compound; symmetry; system; theory; remark; substitutional energy [eV]
Cd3Hg3STe5; Cm; Au substituting for Hg (site 1 of 3), 1 in 9; LDA; doubtful: it includes the strain energy of another functional's geometry; 0.76
hafnium zirconium nitride Hf3Zr4N7; P-1; C substituting for N (next to 6 Zr), sublattice concentration 1/14; r2SCAN; -; 1.32
B2 RuZr; Pm-3m; W substituting for Zr, sublattice concentration 1/16; MACE-MPA-0 (machine-learned potential); -; 2.22
Ti6BSn2; P-62m; Ga substituting for Sn, sublattice concentration 1/6; SevenNet-l3i5 (machine-learned potential); -; -0.07
titanium carbide Ti8C5; R-3m; N substituting for C (site 2 of 3), sublattice concentration 1/20; MACE-MPA-0 (machine-learned potential); -; -2.00
Ge2Si; Pm; B substituting for Si (site 2 of 4), sublattice concentration 1/8; r2SCAN; -; 0.83
Ni-Al compound NiAl2; P-3m1; Ge substituting for Al, sublattice concentration 1/18; PBEsol; -; 0.26
beryllium copper oxide Be3CuO4; Amm2; N substituting for O (next to 4 Be), sublattice concentration 1/16; r2SCAN; doubtful: it includes the strain energy of another functional's geometry; 5.62